Calculated properties

single-atom N adsorbate on the mixed Al+Ru termination of RuAl(110)
functional: r2SCAN+rVV10//rev-vdW-DF2
remark: the same calculation in rev-vdW-DF2 missed its lab check; the slab's lower magnetic state isn't used
formation energy (against NH3(g) and H2(g)): -0.07 eV

zircon-type HfSiO$_{4}$, La–vacancy complex ($\mathrm{La_{Hf}}$–$\mathrm{V_{O}}$), charge 0, spin 1/2, about Cs symmetry, nucleus: O with 1 Si at 1.64 Å and 2 Hf at 2.11 to 2.32 Å, 3.29 Å from the atom with the most spin, mean of 2 alike
functional: DFT-HSE06
remark: this charge is never the stable one; the sign means little, as η is near 1
quadrupole coupling eQVzz/h of ¹⁷O: -3.03 MHz
field-gradient asymmetry η: 0.95

bare (100)-oriented TiN surface, one impact of a neutral 25 eV Kr atom, perpendicular impact, aimed 1.08 Å laterally from a surface N at the very top and 1.12 Å from a Ti atom 0.2 Å beneath the top, 0 K slab, at the instant of greatest force on the projectile
functional: RPBE on r2SCAN geometries
remark: not checked against measurements; one trajectory, not a mean
potential energy (relative to the slab at rest and the projectile far away): 12.84 eV

the reaction Ir(hfac)(CO)2* + H* → Ir(CO)2* + Hhfac* on Ir(211) precovered with 5.5 H per nm², 1.82 nm² cell, Hhfac: hexafluoroacetylacetone (enol), hfac: hexafluoroacetylacetonate
functional: optB88-vdW//rev-vdW-DF2
remark: the same calculation in rev-vdW-DF2 missed its lab check on clean surfaces' barriers
activation barrier from the separately adsorbed reactants: 0.74 eV

hexagonal AlN [P6$_{3}$mc], interstitial Mg atom at an edge-type threading dislocation (a-type), Burgers vector 1/3⟨11-20⟩, line along [0001], glide plane (1-100), core structure: 4 ring, one defect per 10.0 Å of line
functional: DFT-r2SCAN
distance from Mg to its nearest atom (in the bulk, charge +2): 2.01 Å
Löwdin charge of Mg (in the bulk, charge +2): 1.74 e

Si$_{3}$H$_{8}$* on Co/Si-terminated CoSi(100) precovered with 3.4 CH$_{2}$CHCH$_{2}$/nm², cell cross-section 1.17 nm^2
functional: optB88-vdW//rev-vdW-DF2
remark: the same calculation in rev-vdW-DF2 missed its lab check on clean surfaces; the layer rearranges into a higher form than its reference, and a lower one may exist; it may split as it lands
adsorption energy (negative if bound): -1.49 eV

surface Si vacancy on Si-terminated MoSi$_{2}$(112) (C11b phase), surface atoms repositioned to the most stable arrangement identified in the cell of the ideal termination
functional: PBEsol + transition-state theory with r2SCAN vibrations
remark: the same calculation in r2SCAN missed its lab check on pure metals' adatoms; may depend on the cell's size; this form of the face wouldn't be stable in equilibrium
log10 of the defect's own diffusion coefficient in cm²/s at 300 °C (across [11-1]): -4.5

O vacancy with 2 N in place of 2 O beside it near the interface of amorphous Al2O3 on β-Ga2O3(-201), interface 1, 1.1 Å deep in β-Ga$_{2}$O$_{3}$
functional: TASK
remark: one site in one model; a metastable level in HSE06; the same calculation in HSE06 missed its lab check
transition level above valence band of β-Ga2O3 (0/-1): 2.59 eV
transition level above valence band of β-Ga2O3 (-1/-2): 2.44 eV

substitutional Mn (Si site) at the (011) twin boundary of NiSi in the MnP structure, number of solute atoms per unit GB area = 1.51 nm⁻²
functional: r2SCAN + Landauer transport
remark: this method missed its lab check on pure metals' clean boundaries; the solute hardly binds there; the solute's site lies off the boundary plane; what a magnetic solute adds depends strongly on the functional; may not be converged
specific resistance added to the clean boundary's: 0.42 fΩ m²
specific resistance: 2.26 fΩ m²
mean electron reflection probability: 55.9 %
Landauer conductance per area: 0.2480 ×10¹⁵ S/m²

HBr adsorption complex on clean Ru(10-10), molecular adsorption, coverage 1.09 nm⁻²
functional: r2SCAN+rVV10
remark: at best metastable, as a reacted form is lower in r2SCAN+rVV10
net Bader charge on the adsorbate: 0.07 e
work function change on adsorption: -0.64 eV

reaction MoBr$_{4}$* + H* → MoBr$_{3}$* + HBr* on Si-terminated Mo$_{3}$Si(110) precovered with 14.8 H per nm², cell cross-section 1.35 nm^2
functional: rev-vdW-DF2
remark: this method missed its lab check on clean surfaces' barriers; the barrier may be too high, as the path starts above the reactants' lowest state; the layer rearranges into a higher form than its reference, and a lower one may exist; the clean surface's value is doubtful
energy of the transition state less that on the clean surface, both relative to the gas: 1.27 eV

Ga-doped rock-salt MgO (2 Ga replacing Mg, 1 Mg vacancy, 16 formula units), minimum-energy configuration among those examined, no residual stress, sp. gr. I4/mmm
functional: DFT (LDA)
remark: not checked against measurements
theoretical band gap: 4.3 eV

alpha-quartz SiO$_{2}$, Al–As complex ($\mathrm{Al_{Si}}$–$\mathrm{As_{Si}}$), μ$_{tot}$(q = +1) = 1 μB, μ$_{tot}$(q = 0) = 0 μB
functional: HISS
remark: this method missed its lab check
transition level above valence band (+1/0): 1.01 eV
transition level below conduction band (+1/0): 7.97 eV

corundum (Al$_{2}$O$_{3}$), Ga–Mg complex ($\mathrm{Ga_{Al}}$–$\mathrm{Mg_{Al}}$), charge +2, spin 3/2, about C1 symmetry, nucleus: O with 3 Al at 1.90 to 1.99 Å, 2.69 Å from the atom with the most spin, the lower in isotropic coupling's size of 2 such
functional: r2SCAN on HSE06 geometries
remark: in a test radical the isotropic part was over 25% off the all-electron value
isotropic ¹⁷O hyperfine coupling a: -31.6 MHz
axial ¹⁷O hyperfine coupling b (A∥ = a + 2b): -36.6 MHz

rutile (TiO$_{2}$), Y substitutional on Ti ($\mathrm{Y_{Ti}}$), charge 0, spin 1/2, about C1 symmetry, nucleus: Ti with 6 O at 1.83 to 2.11 Å, 2.11 Å from the atom with the most spin
functional: r2SCAN on HSE06 geometries
remark: in a test radical the isotropic part was over 25% off the all-electron value
isotropic ⁴⁷Ti hyperfine coupling a: 4.17 MHz
axial ⁴⁷Ti hyperfine coupling b (A∥ = a + 2b): -0.23 MHz

amorphous InGaZnO$_{4}$ with a low mass density of 5.53 g cm⁻³, O atom (bonded to 1 In and 2 Ga; 2.84 Å from the defect) at interstitial H (charge +1; as a hydroxyl; nearest metals In at 2.7 Å, In at 2.8 Å, In at 3.0 Å, Ga at 3.2 Å and Ga at 3.3 Å)
functional: HSE06 on r2SCAN geometries
remark: such values missed their lab check; a learned potential made the glass; includes a lasting rearrangement of the glass
quadrupole coupling C_Q of ¹⁷O: 5.43 MHz

H$_{3}$PO$_{4}$-assisted hydrolysis of the Si–O bond in the SiO$_{2}$ cluster model Si(OSiH$_{3}$)(OH)$_{2}$-OH in aqueous solution, 3 added explicit waters, c(etchant) = 1 mol/L, along the associative path
functional: PBE0-D3(BJ)/SMD//B3LYP-D4
remark: this method missed its lab check; the change with temperature is unreliable
log10 of the Eyring rate per bond in s⁻¹ (80 °C, 1 mol/L of etchant): -0.4
log10 of the Eyring rate per bond in s⁻¹ (160 °C, 1 mol/L of etchant): 0.0

hexagonal Ti$_{2}$AlN [P6$_{3}$/mmc], V_Ti–C complex, C coordinated by 3 Al and 3 Ti
functional: r2SCAN+rVV10 on rescaled r2SCAN geometries
remark: not checked against measurements; the lowest interstitial has a host atom off its site, which may take a high barrier to reach; in the undisturbed crystal it would dissolve less, bind to vacancies more strongly and perhaps move faster; a site further from the vacancy may bind it more
binding energy of interstitial C to the vacancy (positive if they attract, without zero-point energy): -0.64 eV
binding energy of interstitial C to the vacancy (positive if they attract, with zero-point energy from r2SCAN): -0.62 eV

structurally distorted (100)-oriented cubic TaN with a bare surface, S atom (bonded to 2 C, and to Ta of the surface) of intact adsorbed thiophene, surface coverage 0.65 nm⁻²
functional: r2SCAN on r2SCAN+rVV10 geometries
remark: the thin slab distorts; the surface is metastable, as it has a lower form
Bader charge of S (ground state): -0.15 e
Bader charge of S (with the core hole, counting its charge): -0.17 e
adsorbate's gain of Bader electrons with the core hole (which overstates the charge transfer): 0.71

single indium adatom at an A-type step, with its square microfacet, on Cu(111)
functional: r2SCAN+rVV10
remark: this method missed its lab check on barriers
hopping barrier on the upper terrace: 0.034 eV
hopping barrier along the step's foot: 0.154 eV
barrier for descending the step by a hop, from its upper edge: 0.282 eV
Ehrlich-Schwoebel barrier by a hop (descent saddle less terrace saddle): 0.261 eV
barrier for descending the step by exchange, from its upper edge: 0.405 eV
Ehrlich-Schwoebel barrier by exchange (descent saddle less terrace saddle): 0.385 eV

amorphous indium gallium zinc oxide with an atomic ratio of In:Ga:Zn = 3:2:1, In atom (with a share of the trapped electrons; neighbours O at 2.17, 2.24, 2.26, 2.27 and 2.31 Å; nearest metal In at 3.09 Å; 1.74 Å from the defect) at an O vacancy (charge 0; the missing O was bonded to 2 In and 1 Ga; nearest metals In at 1.7 Å, In at 1.9 Å, Ga at 2.6 Å, Ga at 3.1 Å and Ga at 3.4 Å)
functional: r2SCAN ΔSCF
remark: not checked against measurements; a learned potential made the glass
core-level In 3d binding-energy shift (relative to its element's mean in the defect-free film): -0.60 eV

transition state of the gas-phase protolysis TaCp(CO)4 + PH3 → Ta(PH2)(CO)4 + CpH, singlet reaction channel
functional: ωB97X-D3(BJ)
H-C distance (forming bond): 1.33 Å
H-C Mayer bond order (forming bond): 0.49

N on O's site near the interface of amorphous Al2O3 on amorphous InGa3Zn2O8, 6.3 Å into the amorphous InGa3Zn2O8 from interface 1, at a site bonded to 1 Ga + 2 In + 1 Zn
functional: DFT-HSE06
remark: one site in one model
net spin moment (charge state +5): 0.00 μB
length of the N atom's shortest bond, to O (charge state +5): 1.214 Å
intrinsic atomic orbital (IAO) charge of the N atom (charge state +5): 0.38 e

a-InGaO (In:Ga = 1:2), O atom (neighbours Ga at 1.83 Å (which has 4 O), Ga at 1.85 Å (4 O), In at 2.53 Å (6 O); 2.79 Å from the defect) at an O vacancy (charge +2; the missing O was bonded to 1 In and 3 Ga; nearest metals Ga at 1.8 Å, Ga at 2.3 Å, In at 2.8 Å, Ga at 3.2 Å and Ga at 3.5 Å), spectral broadening 1 eV, measured ZnO peak used as the energy calibration standard
functional: r2SCAN with half a core hole
remark: not checked against measurements; a learned potential made the glass
peak cross-section of the O K-edge absorption (1st of 3 peaks): 0.82 Mb
peak cross-section of the O K-edge absorption (2nd of 3 peaks): 1.10 Mb
peak cross-section of the O K-edge absorption (3rd of 3 peaks): 0.82 Mb